Computed values

Σ65 (810)[001] symmetric tilt grain boundary in fcc Cu by r2SCAN + Landauer transport (remark: this method missed its lab check; a lower structure may exist; may depend on the cell's size) → AR 0.0782 fΩ m², average electron reflection coefficient 8.04 %, Landauer G/A 1.029 ×10¹⁵ S/m²
bare Si(100), with buckled dimers (p(2×2)), C atom (in CO; bonded to O, and to Si of the surface) of reacted Mo(CO)6 (split into C5MoO5 (on Si) and CO (on Si)), coverage 0.85 per nm² by r2SCAN ΔSCF on r2SCAN+rVV10 geometries (remark: not checked against measurements; other products may be lower) → initial-state part of the C 1s shift (relative to C bonded to O and Mo in gaseous hexacarbonylmolybdenum) 1.32 eV
conversion of adsorbed AlI2 and adsorbed NiCl2 into adsorbed AlClI2 and adsorbed NiCl on Al/Ni-terminated NiAl(110) by rev-vdW-DF2 (remark: this method missed its lab check; further bonds break past the saddle) → Ea relative to separately adsorbed reactants 0.35 eV
Al2O3 on Al0.25Ga0.75N(0001), N atom (bonded to 3 Ga at 1.97 to 2.02 Å and 1 Al at 2.04 Å; 2.6 Å from the defect's centre; 0.7 Å into the Al0.25Ga0.75N from the interface at the N face (000-1) of Al0.25Ga0.75N) at an O vacancy (charge +2; 1.1 Å into the amorphous Al2O3 from the interface at the N face (000-1) of Al0.25Ga0.75N) in a stack by PBEsol ΔSCF on HSE06 geometries (remark: atoms' shifts narrowly missed their lab check; one small model of the interface; the glass has partly ordered; includes a wider rearrangement of the stack) → final-state contribution to the N 1s binding-energy shift relative to the mean line inside defect-free Al0.25Ga0.75N -0.18 eV
amorphous phase of Hf2Si2O5N2, reaction Si-N + H2O → Si-OH + H-N of one molecule with one Si-N bond, a single 1.7 Å bond taken as typical, Si under attack has 2 Si–O and 2 Si–N bonds, leaving N bridges 3 Si with angles of 122° and 123° to the attacked bond by r2SCAN+rVV10 (remark: not checked against measurements; a learned potential made the glass; other bonds change too; the search is unsure in glasses with a metal) → reactant complex energy with respect to the isolated molecule and the empty glass -1.52 eV
amorphous In-Ga-Zn-O (In:Ga:Zn = 10:1:1), O atom (of those within 4 Å) whose 1s level changes most at an O vacancy holding two H (charge 0) by LAK on r2SCAN geometries (remark: such values missed their lab check; a learned potential made the glass) → mean abs(C_Q) of ¹⁷O over 4 sites 3.27 MHz, smallest absolute ¹⁷O quadrupole coupling constant C_Q among 4 sites 1.74 MHz, ¹⁷O NMR quadrupolar coupling magnitude abs(C_Q), highest of 4 sites 5.78 MHz, ¹⁷O NQCC (C_Q) magnitude scatter (1σ, N = 4 sites) 1.89 MHz
ZrSiO4 (I41/amd), interstitial Na, in the lowest form on its migration path by r2SCAN meta-GGA (remark: not checked against measurements) → algebraically smallest eigenvalue of Pij, the elastic dipole tensor, in the +1 charge state with EF at the valence-band edge (positive if the crystal expands) 3.3 eV, median eigenvalue of Pij for q = +1 and EF = Ev (positive = lattice expansion) 10.6 eV, elastic dipole tensor, max. principal value (q = +1, EF at VBM, > 0 for expansion) 16.7 eV
amorphous Al2O3 with an amorphous HfO2 overlayer, mean line of the regular O atoms inside the amorphous HfO2 in a stack by r2SCAN ΔSCF on HSE06 geometries (remark: one small model of the interface) → O 1s core-electron binding energy (CEBE) relative to Ev of amorphous HfO2, after one-point calibration to experiment 528.19 eV
RuO(OH)(a) → RuO(a) + OH(a) on the ruthenium (0001) surface by optB88-vdW//rev-vdW-DF2 (remark: the same calculation in rev-vdW-DF2 missed its lab check) → forward barrier Ea,fwd, referenced to the adsorbed reactant 0.72 eV
layered hexagonal (held flat) Al0.67Sc0.33N with Ga on 8.33% of the cation sites, clamped to the wurtzite phase's (0001) plane at -1% biaxial strain, one quasi-random Al28Sc16Ga4N48 cell by DFT (PBEsol) (remark: the same calculation in HSE06 missed its lab check) → calculated band gap Eg (counting any defect levels) 1.5 eV
reaction Co(acac)3(g) + SiCl4(g) + 7/2 H2(g) → CoSi(s) + 6 C2H4(g) + 3 CO2(g) + 4 HCl(g), acac: acetylacetonate by rev-vdW-DF2 (remark: this method missed its lab check, putting depositions too far uphill) → ΔE_rxn (electronic) 5.87 eV, reaction Gibbs energy at 200 °C with all gaseous species at partial pressures of 1 bar -0.30 eV, reaction Gibbs energy at 300 °C with all gaseous species at partial pressures of 1 bar -1.53 eV, reaction Gibbs energy at 400 °C with all gaseous species at partial pressures of 1 bar -2.73 eV
B4C (Cm), Sb on C's site, on the 2a site with 6 B neighbours at a mean 1.74 Å by G0W0 from r2SCAN + r2SCAN relaxation energies (remark: the host's gap may be too narrow; not converged with the cell's size; not checked against measurements) → (-/+) thermodynamic transition level above the valence band edge 2.99 eV